Rh3Sn4 in No. 12 was studied in the Boltzmann equation for a metal (on r2SCAN's electron-phonon coupling, with PBEsol's spin-orbit correction), where its electron mean free path at 300 K equals 5.8 nm, its phonon-limited electrical resistivity at 300 K equals 26.34 micro-ohm cm, its 300 K resistivity of 8-nm-wide square nanowires from r2SCAN, corrected for spin-orbit interaction where applicable equals 27.5 micro-ohm cm, its r2SCAN Drude scattering time τ of electrons at 300 K, including any SOC correction equals 8.6 fs, its r2SCAN electrical resistivity anisotropy ratio (max/min, including any SOC correction) equals 3.36 and its r2SCAN electron-phonon resistivity at 300 K in the lowest-resistivity direction, including any SOC correction equals 18.16 micro-ohm cm.
Within phonons alone in PBEsol, at 300 K, rock-salt ScSe in Fm-3m is found to have an electron mean free path at 300 K of 2.4 nm.
MAX-phase Nb2GaC was studied in phonons alone in r2SCAN, at 300 K, where its electron mean free path at 300 K equals 6.0 nm and its phonon-limited electrical resistivity at 300 K equals 23.64 micro-ohm cm.
Sc10Tl4O3 in No. 139 was studied in phonons alone in PBEsol, at 300 K, where its electron mean free path at 300 K equals 4.3 nm.
Within phonons alone in PBEsol, at 300 K, La4N3F in Pm-3m is found to have an electron mean free path at 300 K of 4.5 nm.
ScNi2Ge in No. 194 was studied in phonons alone in PBEsol, at 300 K, where its electron mean free path at 300 K equals 8.0 nm.
Within the Boltzmann equation for a metal (on r2SCAN's electron-phonon coupling, with PBEsol's spin-orbit correction), NaAuBi in No. 216 is found to have an electron mean free path at 300 K of 6.18 nm, a r2SCAN electron-phonon resistivity at 300 K, SOC-corrected where applicable of 29.88 micro-ohm cm, a 300 K resistivity of 8-nm-wide square nanowires from r2SCAN, corrected for spin-orbit interaction where applicable of 42.3 micro-ohm cm, a r2SCAN Drude scattering time τ of electrons at 300 K, including any SOC correction of 9.4 fs, a r2SCAN electrical resistivity anisotropy ratio (max/min, including any SOC correction) of 1.00 and a r2SCAN electron-phonon resistivity at 300 K in the lowest-resistivity direction, including any SOC correction of 29.88 micro-ohm cm.
Within phonons alone in PBEsol, at 300 K, Hf2Zr2C3 in C2/c is found to have an electron mean free path at 300 K of 12.1 nm.
Within phonons alone in PBEsol, at 300 K, Li5MgIn2 in No. 166 is found to have an electron mean free path at 300 K of 10.6 nm.
Within phonons alone in PBEsol, at 300 K, α-ThSi2-type LaSi2 in No. 141 is found to have an electron mean free path at 300 K of 6.5 nm.
alpha-YAl3 was studied in phonons alone in r2SCAN, at 300 K, where its electron mean free path at 300 K equals 12.3 nm and its phonon-limited electrical resistivity at 300 K equals 15.31 micro-ohm cm.
Within the Boltzmann equation for a metal (on r2SCAN's electron-phonon coupling, with PBEsol's spin-orbit correction), Ta4MoAs4 in I4/m is found to have an electron mean free path at 300 K of 6.6 nm, a phonon-limited electrical resistivity at 300 K of 66.04 micro-ohm cm, a 300 K resistivity of 8-nm-wide square nanowires from r2SCAN, corrected for spin-orbit interaction where applicable of 106.2 micro-ohm cm, a r2SCAN Drude scattering time τ of electrons at 300 K, including any SOC correction of 13.9 fs, a r2SCAN electrical resistivity anisotropy ratio (max/min, including any SOC correction) of 1.16 and a r2SCAN electron-phonon resistivity at 300 K in the lowest-resistivity direction, including any SOC correction of 62.97 micro-ohm cm.
Within phonons alone in PBEsol, at 300 K, rock-salt HoSe in Fm-3m is found to have an electron mean free path at 300 K of 3.9 nm.
Sr2PtIn3 in No. 8 was studied in phonons alone in PBEsol, at 300 K, where its electron mean free path at 300 K equals 9.7 nm.
K3In4Bi4 in Immm was studied in phonons alone in PBEsol, at 300 K, where its electron mean free path at 300 K equals 6.6 nm.
Sc2SnP in R-3m was studied in phonons alone in PBEsol, at 300 K, where its electron mean free path at 300 K equals 7.0 nm.
NiBe2 in No. 70 was studied in phonons alone in PBEsol, at 300 K, where its electron mean free path at 300 K equals 12.9 nm.
Within phonons alone in r2SCAN, at 300 K, Nd2NCl in No. 194 is found to have an electron mean free path at 300 K of 12.6 nm.
Within phonons alone in PBEsol, at 300 K, LuBeGe in P-6m2 is found to have an electron mean free path at 300 K of 9.8 nm.
Ti2HgN in No. 194 was studied in phonons alone in r2SCAN, at 300 K, where its electron mean free path at 300 K equals 8.2 nm.
Within phonons alone in PBEsol, at 300 K, TaSe in No. 166 is found to have an electron mean free path at 300 K of 5.0 nm.
Nb5Se2S2 in No. 12 was studied in phonons alone in PBEsol, at 300 K, where its electron mean free path at 300 K equals 3.4 nm.
BaCu2Ge in No. 59 was studied in phonons alone in PBEsol, at 300 K, where its electron mean free path at 300 K equals 10.2 nm.
Within phonons alone in PBEsol, at 300 K, La3Pd4Ge4 in No. 71 is found to have an electron mean free path at 300 K of 2.3 nm.